Computed values

[HSE06 hybrid DFT] hexagonal TiNiGe [No. 187], in the unit cell of TiIrGe (remark: doubtful): magnetic moment = 0.07 μB/atom